Simulation summary

Task: estimate the r2SCAN+rVV10 result for a (10-1)-oriented HgIn4Te2Se surface (space group P2/m) (In termination above HgTe).
Answer: E_vac − EF 4.16 eV